Calculated properties

With optB88-vdW//rev-vdW-DF2, we obtain for atomic H adsorbed on Si-terminated PtSi(011) (axes b < a < c) precovered with 3.8 CH3 per nm² (1.58 nm² cell) (remark: the same calculation in rev-vdW-DF2 missed its lab check on clean surfaces) a formation energy (against H2(g)) of -0.62 eV and a change in adsorption energy from the clean surface (positive if weaker) of 0.01 eV.

Calculations on a C–Zn defect pair (C_O–Zn_Ga) in monoclinic Ga₂O₃ (charge 0, spin 1/2, on the Ga site with 4 O at a mean 1.84 Å and the O site with 3 Ga at a mean 1.87 Å, about C1 symmetry, nucleus: Zn with 3 O at 1.88 to 1.95 Å and 1 C at 2.15 Å, part of the defect, 2.15 Å from the atom with the most spin) with r²SCAN on HSE06 geometries yield a quadrupole coupling eQVzz/h of ⁶⁷Zn of 31.4 MHz and a net spin on the atom (in its Voronoi cell) of 0.106 electrons.

Calculations on SiH₃CH₃ adsorbed on Si-terminated TaSi₂(101̄2) precovered with 15.7 F per nm² (1.53 nm² of surface per periodic cell) with RPBE//rev-vdW-DF2 (remark: the same calculation in rev-vdW-DF2 missed its lab check on clean surfaces; the surface itself rearranges; the layer rearranges into a lower form than its reference; the layer has a lower arrangement that the search missed; the search may have missed a lower arrangement of the layer; may include a further rebuilding of the surface) yield an adsorption energy (negative if bound) of 0.73 eV.

With DFT-HSE06, we obtain for an interfacial O-vacancy–NH complex at the Al₂O₃/Si(001) heterojunction (located 0.2 Å into the amorphous Al₂O₃ film from interface 1, the upper (001) silicon surface) (remark: one site in one model; the passivant doesn't stay bonded at the defect; its rebonding leaves an atom further out short of a bond) a net spin moment (charge state -2) of 0.00 μB.

With binary-encounter-Bethe (BEB) theory on Hartree-Fock orbitals with an ωB97M-V threshold, we obtain for gaseous Pd(hfac) (name: (hexafluoroacetylacetonato)palladium) (remark: not checked against measurements; its ionization threshold is unsure) an electron-impact ionization rate coefficient (Maxwellian electrons, kT = 2 eV) of 2.5e-16 m³/s.

With TASK on r²SCAN geometries, we obtain for MgZnO₂ (Pmc2₁) with 1.56% F on the O site, 6.6×10²⁰ F atoms/cm³ (ordered alloy, periodic array of neutral dopants, site beside 2 Mg and 2 Zn, at the undoped r2SCAN lattice, site symmetry m, no spin-orbit coupling) (remark: not checked against measurements; another form is close in energy, and other methods may prefer it) a number of free electrons per dopant of 1.

Calculations on an N atom (in C6H18N3Sn; bonded to 2 C and Sn) of reacted Sn(NMe2)4 (split into C6H18N3Sn (on Ni and Si) and C2H6N (on Si)) on bare (010) surface of NiSi (space group Pnma, b < a and b < c) (areal coverage of 0.44 per square nanometer) with r²SCAN ΔSCF on r²SCAN+rVV10 geometries (remark: not checked against measurements; the thin slab distorts; the surface is metastable, as it has a lower form; other products may be lower; a charge-transfer final state, so the main line may lie higher) yield a core-level N 1s binding-energy shift (relative to N bonded to 2 C and Sn in gaseous Sn(NMe2)4, after adding the adsorbate-free surface's work function) of -0.65 eV and a final-state (screening) part of the N 1s shift (relative to N bonded to 2 C and Sn in gaseous Sn(NMe2)4, after adding the adsorbate-free surface's work function) of -1.82 eV.

With HSE06 ΔSCF, we obtain for a Zr atom (bonded to 5 O at 1.88 to 2.31 Å; 4.2 Å from the defect's centre; 2.0 Å into the amorphous Hf0.5Zr0.5O2 from the interface) at an O vacancy (charge +2; 5.6 Å into the amorphous Hf0.5Zr0.5O2 from the interface) in a stack of amorphous Hf0.5Zr0.5O2 on amorphous SiO2 (remark: atoms' shifts narrowly missed their lab check; one small model of the interface; includes a wider rearrangement of the stack) a core-level Zr 3d binding-energy shift (relative to the mean line inside the amorphous Hf0.5Zr0.5O2 without the defect) of 0.14 eV.

Calculations on a W–Zn defect pair (W_In–Zn_Ga) in InGaZnO₄ in P2/m, monoclinic (Ga and Zn ordered in rows, charge +1, spin 1/2, on the In site with 6 O at a mean 2.19 Å, about C1 symmetry, nucleus: Zn with 5 O at 1.96 to 2.25 Å, part of the defect, 3.68 Å from the atom with the most spin) with PBEsol on HSE06 geometries yield a quadrupole coupling eQVzz/h of ⁶⁷Zn of 19.0 MHz and a net spin on the atom (in its Voronoi cell) of 0.000 electrons.

With r²SCAN ΔSCF, we obtain for a B–La defect pair (B_Si–La_Hf) in HfSiO₄ in I4₁/amd, tetragonal (charge 0, atom: B with 4 O at 1.38 to 1.58 Å, part of the defect) (remark: such values missed their lab check, which had only other elements) a core-level B 1s binding-energy shift (relative to B on Si's site at charge -1) of 1.13 eV, an initial-state part of the B 1s shift (relative to B on Si's site at charge -1) of 0.94 eV and a final-state (screening) part of the B 1s shift (relative to B on Si's site at charge -1) of 0.19 eV.

With HSE06 + a hydrogenic model with r²SCAN's band mass, we obtain for a Li interstitial defect (Liᵢ) in rocksalt PbSe in Fm3̄m, cubic (remark: a lower state may be missing; spin-orbit coupling matters here, and is left out; this method missed its lab check) a transition level above valence band (+1/0) of 0.72 eV and a transition level below conduction band (+1/0) of 0.00 eV.

Calculations on the reaction CHCHCCHC* → CHCCHC* + CH* on Ir(100) with harmonic transition-state theory on RPBE//rev-vdW-DF2 yield a log10 of the forward rate constant in s⁻¹ (200 °C) of 0.6, a log10 of the forward rate constant in s⁻¹ (300 °C) of 2.8, a log10 of the forward rate constant in s⁻¹ (400 °C) of 4.4 and a log10 of the backward rate constant in s⁻¹ (300 °C, per site at unit coverages) of -1.9.

Calculations on α-PbO2-type TiO2 with 1 W for Ti and 2 N for O in 16 formula units (lowest arrangement found, stress-free, space group C2) with r²SCAN+rVV10 (remark: not checked against measurements; the α-PbO2-type cell's phonons weren't tested) yield a shortest lattice constant of 4.543 Å, a middle lattice constant of 4.893 Å, a longest lattice constant of 5.523 Å, a volume per formula unit of 30.69 Å³ and a largest displacement from an ideal site of 0.08 Å.

With r²SCAN with HSE06 band edges + a hydrogenic model with r²SCAN's band mass, we obtain for a Li interstitial defect (Liᵢ) in zincblende CdS (at the chemical-potential limit giving the lowest formation energy, Δμ(Li) = -1.46 eV (elemental reference)) (remark: a lower state may be missing; not checked against measurements) a formation energy with Fermi level at valence band top (charge 0) of 0.67 eV.

Calculations on an Ir dopant on a Bi site in rhombohedral Bi2Te3 in No. 166 (atoms exchanged with reservoirs of the pure elements) with r²SCAN+rVV10 with HSE06 band edges (remark: not checked against measurements) yield a formation energy with Fermi level in mid gap of 0.93 eV and a most stable charge with Fermi level in mid gap of 0.00 e.

With DD-r²SCAN, we obtain for a N atom occupying an O lattice site (N_O) in cassiterite (SnO₂) (total spin moment of 0 μB in the +5 charge state and 1 μB in the +4 charge state) (remark: it has rearranged away from the named sites; the same atoms are lower as another defect; an unsure charge correction; such barriers missed their lab check, and real ones can be far lower) a Marcus capture barrier (electron capture at charge +5) of 0.42 eV, a classical capture barrier from the configuration-coordinate curves (hole capture at charge +4) of 0.16 eV and a Marcus capture barrier (hole capture at charge +4) of 0.15 eV.

With r²SCAN molecular dynamics, we obtain for one impact of a neutral 25 eV Ar atom on initially bare W(110), after adding 14.2 F per nm² (incident along the normal, aimed at a point 0.1 Å from the highest W atom, on a line that passes 1.27 Å from F 1.6 Å above the top and 1.48 Å from F 1.6 Å above the top, slab at 0 K, depths below the host's highest atom, negative above it) (remark: one trajectory, not a mean) a kinetic energy of the projectile (at 1.2 fs) of 25.02 eV, a kinetic energy of the projectile (at 7.1 fs) of 24.84 eV, a kinetic energy of the projectile (at 13 fs) of 23.20 eV, a kinetic energy of the projectile (at 20.4 fs) of 14.81 eV, a kinetic energy of the projectile (at 31.1 fs) of 3.11 eV and a kinetic energy of the projectile (at 35.6 fs) of 0.47 eV.

Calculations on the etch step (*Si)(*SiH)Si(OH)2 + H2O(g) → (*SiH)Si(OH)3 + *SiH (H2O breaking the Si-Si back bond; once the site has reacted with 1 H2O) on Si(110) with a single hydrogen atom chemisorbed on each first-layer silicon atom (computational cell spanning 1.25 nm² in the surface plane) with r²SCAN+rVV10 yield a change in the cell's outward dipole (with the products adsorbed, from the surface before the step) of -0.46 e Å.

With rev-vdW-DF2, we obtain for the decomposition of chemisorbed or physisorbed CH₃CH₂CH₃ to surface-bound CH₃CHCH₃ and H on Si/Ti-terminated Ti₅Si₃(0001) (remark: this method missed its lab check; the program warned about an electronic state) an activation barrier from the adsorbed reactant of 0.33 eV and an energy of the transition state relative to the gas-phase reactant of -0.15 eV.

With RPBE//rev-vdW-DF2, we obtain for the elementary step CH₃OH* → CH₂OH* + H* on EtCp-covered Mo(110) (2.3 EtCp nm⁻²) (1.75 nm² of surface per periodic cell) (remark: the reactant is unbound in this method, so this means little) an activation barrier from the adsorbed reactant of 1.13 eV.

With r²SCAN ΔSCF on r²SCAN+rVV10 geometries, we obtain for a B atom (in BCl2; bonded to 2 Cl, and to N of the surface) of the adsorbed product of the step N-H* + BCl3 → N-BCl2* + HCl on (111)-oriented TiN with one NH on every N site of the next growth layer (areal coverage of 1.08 per square nanometer) (remark: its lab check passed, but had no case like this; an idealized termination; the product may have lower forms) a core-level B 1s binding energy (from the Fermi level, calibrated to one measured line) of 191.47 eV.

Calculations on a Tc atom occupying a Ti lattice site (Tc_Ti) in tetragonal SrTiO₃ in I4/mcm, tetragonal (total spin moment of 1 μB in the +2 charge state and 2 μB in the +1 charge state) with DD-r²SCAN (remark: depends on the cell's size; may include a distortion of the host itself; such barriers missed their lab check, and real ones can be far lower) yield a Marcus capture barrier (electron capture at charge +2) of 0.45 eV and a Marcus capture barrier (hole capture at charge +1) of 0.11 eV.

Calculations on the gas-phase ion-pair formation e⁻ + Hf(NMe2)3(OSiH3) → Hf(NMe2)3⁺ + SiH3O⁻ + e⁻ with r²SCAN-D4//ωB97X-D3(BJ) (remark: not checked against measurements) yield a thermochemical threshold energy at 0 K of 8.12 eV.

Calculations on a Ga atom (bonded to 4 O at 1.83 to 1.93 Å) in amorphous In-Ga-Zn oxide (In:Ga:Zn = 1:4:1) (defect-free, quenched sample 4) with DFT-r2SCAN (remark: such values missed their lab check; a learned potential made the glass) yield a quadrupole coupling C_Q of ⁷¹Ga of 17.8 MHz and a field-gradient asymmetry η of 0.88.